DFT results

formula & space group & system & functional & remark & result \\
\hline
Fe6Be2H & Fm-3m & double counting: fixed, kelvin: 600 & r2SCAN+DMFT at 600 K with a fixed double counting & - & share of the density of states projected onto magnetic ions at the poorer gap edge in dynamical mean-field theory (0 if there is no gap or a wide band sets it) 0.00 % \\
Ti(10-11) (P63/mmc)/ZnS(110) (F-43m) stack & - & - & r2SCAN+rVV10 & this method failed a lab check: work of separation & interfacial work of separation 2.62 J m⁻² \\
V4N & P3121 & - & r²SCAN & - & elastic shear modulus 62 GPa; Young's modulus (Y) 172 GPa \\
thallium monosulfide (TlS) & Fm-3m & (111)-oriented surface & r²SCAN & - & γ_surf 0.15 J m⁻² \\
F-43m GaAs(110) on P21/c Ba3As14(010), fit 2 & - & - & r2SCAN+rVV10 with HSE06 band edges & - & valence band discontinuity ΔEv (positive if higher in GaAs) 0.921 eV; conduction band discontinuity ΔEc (positive if higher in GaAs) 0.468 eV \\
Tl2Cu2ZrTiTe6 & C2/m & - & GGA-PBEsol & - & bulk elastic modulus 36 GPa \\
InP0.25As0.75/Al0.625In0.375As, strained to InP (001) & - & - & HSE06 + SOC & - & conduction band discontinuity ΔEc (positive if higher in Al0.625In0.375As) 0.752 eV; valence band discontinuity ΔEv (positive if higher in InP0.25As0.75) 0.288 eV; computed energy gap of InP0.25As0.75 0.570 eV; computed energy gap of Al0.625In0.375As 1.61 eV \\
Y4RuAs3 & Pm-3m & - & r²SCAN & - & mean atomic volume 24.4 Å³/atom \\
Ni(111)/X2 oxyorthosilicate-type Y2SiO5(−111) & - & - & r2SCAN+rVV10 with HSE06 band edges & - & ΦBn 3.28 eV \\
β-In0.25Al0.75GaO3/β-AlGaO3, strained to β-AlGaO3 (−201) & - & - & a dielectric-dependent hybrid + SOC & - & conduction band discontinuity ΔEc (positive if higher in β-AlGaO3) 0.382 eV; computed energy gap of β-In0.25Al0.75GaO3 5.64 eV; computed energy gap of β-AlGaO3 6.33 eV \\
I4/mcm Zr2Si(101) on C2/c SrAl4O7(110) & - & - & r2SCAN+rVV10 with HSE06 band edges & this method failed a lab check: a barrier's change between two metals on one substrate & ΦBn 1.19 eV; ΦBp 4.40 eV \\
Fm-3m SrCl2(111) on F-43m InP(111)B & - & - & r2SCAN+rVV10 & - & interfacial work of separation 0.211 J m⁻²; shortest nearest-neighbor distance across the interface 2.68 Å; interface dipole Δ -1.11 eV \\